formula; symmetry; system; method; remark; result
trigonal Zr3RuZn2; P-3m1; gold at the zinc position, 1 in 12; DFT-r2SCAN; -; substitutional energy -0.3 eV
rhombohedral InGaF6; R-3; (11-20) facet, 10.3 Å film; HISS; -; calculated band gap Eg 6.8 eV
monoclinic HfNiSi2; P21/m; -; DFT-HSE06; -; calculated band gap Eg 0.0 eV
YLF (lithium yttrium tetrafluoride); -; (001) facet, 10.7 Å film; vdW-DF-cx; doubtful: it includes the strain energy of another functional's geometry; surface energy per unit area 0.8 J/m²
hexagonal YAl3C3; P63/mmc; zinc at the aluminum position (3-fold site), 1 in 24; PET-OMAD-S (machine-learned potential); -; substitutional energy 2.0 eV
tetragonal ZrTa2WC4; I-4m2; neutral zirconium monovacancy, 32-atom cell; optPBE-vdW; -; DOS within ~0.4 eV of EF 0.279 states/eV per atom
rhombohedral Pd3Sn; R-3m; -; AM05; -; calculated band gap Eg 0.0 eV
rhombohedral Mg2LaNi9; R-3m; neutral nickel monovacancy (site 2 of 3), 36-atom cell; DFT-r2SCAN; -; "DOS within ~0.4 eV of EF 0.901 states/eV per atom; spin polarisation in the vicinity of the Fermi level -43.33 %; total spin moment per cell 8.792 Bohr magnetons; maximum local spin moment 0.484 Bohr magnetons"
trigonal Ga3Al3N4P2; P3m1; sulfur at the nitrogen position (site 3 of 4), 1 in 12; DFT-HSE06; -; DOS within ~0.4 eV of EF 0.110 states/eV per atom
monoclinic TiSn4S9Se; Cm; nanosheet, 1 layer; rVV10; -; E_vac − E_CBM 6.0 eV
cubic Cu7Sn; Fm-3m; antimony at the tin position, 1 in 4; DFT-PBEsol; -; DOS within ~0.4 eV of EF 0.308 states/eV per atom
orthorhombic In5AlP4Sb2; Pmm2; neutral phosphorus antisite on the indium site (next to 2 P and 2 Sb), 24-atom cell; DFT-r2SCAN; -; "total spin moment per cell 0.000 Bohr magnetons; maximum local spin moment 0.000 Bohr magnetons"